Calculated properties

| compound | symmetry | theory | result | observed |
|---|---|---|---|---|
| copper monobromide-IV | - | r²SCAN+D4 | calculated density 5.51 g/cm³; energy relative to competing phases 55 meV atom⁻¹ | CuBr (zincblende, F-43m): density = 5.17 g/cm³ |
| Li2SnO2 | P2_1/m, no. 11 | HSE06 | theoretical smallest direct gap 2.79 eV | - |
| NbGa2Al | I-4m2, no. 119 | PBEsol | calculated density 6.96 g/cm³; total density of states (TDOS) at EF 0.14 per eV per atom | - |
| BaCu2O2 | Fmmm | r2SCAN | effective electron mass mn* in the direction of lowest mass 0.23 m0; electron effective mass in the heaviest direction 1.30 m0; electron density-of-states effective mass 0.40 m0; splitting between the lowest and next conduction bands at the conduction band minimum 0.30 eV; minimum energy separation to the next conduction band for states near the CBM 0.23 eV; lowest hole effective mass in any crystal direction 0.31 m0 | - |